hydrogen-passivated (2×1) reconstruction of the silicon (001) surface, outside the reaction site, reaction Ge2H6(g) → GeH3* + GeH3* (dissociative adsorption; GeH3 goes to the Si atom and GeH3 to the Ge atom) at the two atoms of one dimer (bare Si and bare Ge), A = 2.36 nm² per surface cell | HSE06-D3(BJ)//r2SCAN+rVV10 (remark: not checked against measurements; other bonds change too; the product isn't quite the equation's) | reaction energy (from the separated reactants to the product) -1.28 eV
methylated amorphous SiO2 with 2.8 × 10¹⁴ Si-CH3/cm² and 1.4 × 10¹⁴ OH/cm² (SiOCH model), reaction O-H* + Si2H6 → O-SiH2(SiH3)* + H2, A = 1.45 nm² per cell | rev-vdW-DF2//r2SCAN+rVV10 (remark: not checked against measurements; one patch of a glass that a learned potential made; the slab may have a lower form) | reaction energy (from the separated reactants to the adsorbed products) -1.05 eV | reaction energy (from the separated reactants to the separated products) -1.00 eV | desorption energy of the gaseous product 0.05 eV
reaction Al(dmap)(CH3)* → Al(dmap)* + CH3* on Cu(111), dmap: 1-dimethylamino-2-propoxide | r2SCAN+rVV10//rev-vdW-DF2 (remark: this method puts whole depositions too far uphill) | reaction energy (each species adsorbed separately) 0.36 eV
reaction Ru(C2H5)* + O* → Ru(CH3CH)* + OH* on the Ru(0001) surface | RPBE//rev-vdW-DF2 (remark: this method puts whole depositions too far uphill) | reaction energy (each species adsorbed separately) 0.82 eV
reaction Cu(Cp)* → Cu* + (Cp)* on Al-terminated θ-CuAl2(001) | r2SCAN+rVV10//rev-vdW-DF2 (remark: this method puts whole depositions too far uphill; the surface itself rearranges) | reaction energy (each species adsorbed separately) 0.15 eV
MoO(C2H4)F3* → MoOF3* + C2H4* on Mo(110) | rev-vdW-DF2 (remark: this method puts whole depositions too far uphill) | reaction energy (each species adsorbed separately) -0.49 eV
a-Si3N4 with 4.3 NH2/nm² and 4.3 NH/nm², reaction N-H* + Hf(MeCp)2Me(OMe) → N-Hf(MeCp)2(OMe)* + CH4 (Hf(MeCp)2Me(OMe) = methoxo(methyl)bis(methylcyclopentadienyl)hafnium) at a full inhibitor layer of acetylacetone (enol) (bound by Hacac + NH2* → C5H7O2* + NH3; 3.4 per nm²), less one molecule per cell,, A = 1.16 nm² per cell | optB88-vdW//r2SCAN+rVV10 (remark: not checked against measurements; its edge-sharing tetrahedra may be unusually reactive; one patch of a glass that a learned potential made; the separated products may be too high; the slab has a lower form) | reaction energy (from the separated reactants to the separated products) -0.39 eV
otherwise hydrogen-covered (000-1) face of 4H-SiC with bilayer steps, reaction SiH2Cl* + H* → SiH2* + HCl(g) (elimination from an adsorbed fragment; the group's Cl leaves with the other site's H, and its Si atom bonds to that site) at an atom of a step's edge and the lower terrace's nearest (Si-SiH2Cl and C-H), A = 2.62 nm² per surface cell | HSE06-D3(BJ)//r2SCAN+rVV10 (remark: not checked against measurements) | reaction energy (to the separated products) 1.73 eV | reaction energy (to the adsorbed products, before desorption) 1.39 eV | desorption energy of the gaseous product 0.34 eV
clean CoSi2(111) terminated by a Si-Co-Si trilayer, reaction Hf(NMe2)4 → C8H23HfN4* + H* (by C-H scission; Hf(NMe2)4 = tetrakis(dimethylamido)hafnium), A = 1.10 nm² per cell | optB88-vdW//r2SCAN+rVV10 (remark: not checked against measurements) | reaction energy (from the separated reactants to the adsorbed products) -2.18 eV
reaction Ti(N(CH3)2)4* → Ti(N(CH3)2)3* + N(CH3)2* on Si-terminated C49-TiSi2(021) (axes a < c < b) | RPBE//rev-vdW-DF2 (remark: this method puts whole depositions too far uphill) | reaction energy (each species adsorbed separately) -1.08 eV
TiNI2* + H* -> TiNI* + HI* on N/Ti-terminated TiN (100) | RPBE//rev-vdW-DF2 (remark: this method puts whole depositions too far uphill) | reaction energy (each species adsorbed separately) 2.11 eV
c-[CCCH2CH2CHCCH2CH]* → CCH2CH2CHCCH2CHC* on Ir(211) | r2SCAN+rVV10//rev-vdW-DF2 (remark: not checked against measurements) | reaction energy (each species adsorbed separately) -0.28 eV
hydroxylated rutile SnO2(110), with 4.7 terminal OH and 4.7 bridging OH per nm², reaction O-H* + SiMe3(NMe2) → O-SiMe3* + HNMe2 (SiMe3(NMe2) = (dimethylamino)trimethylsilane), A = 1.29 nm² per cell | r2SCAN+rVV10 (remark: not checked against measurements; sensitive to the slab's thickness) | reaction energy (from the separated reactants to the adsorbed products) -0.79 eV | reaction energy (from the separated reactants to the separated products) -0.29 eV | reaction energy (from the separated reactants to the separated products, with the surface annealed) -0.80 eV | desorption energy of the gaseous product 0.50 eV
the reaction SiClF3* → SiF3* + Cl* on Si-terminated hexagonal MoSi2(10-11) | r2SCAN+rVV10//rev-vdW-DF2 (remark: not checked against measurements) | reaction energy (each species adsorbed separately) -0.92 eV
the reaction AlH(CH3)2F* + TiF3* → Al(CH3)2F* + TiHF3* on Al-terminated γ-TiAl(110) | r2SCAN+rVV10//rev-vdW-DF2 (remark: this method puts whole depositions too far uphill; the energy of spin polarization is rev-vdW-DF2's; the slab's lower magnetic state isn't used) | reaction energy (each species adsorbed separately) -0.82 eV
cyclo[CCCHCHCH](ads) → CCHCHCHC(ads) on the Si-terminated (10-12) surface of TaSi2 | RPBE//rev-vdW-DF2 (remark: not checked against measurements; the surface itself rearranges) | reaction energy (each species adsorbed separately) 0.14 eV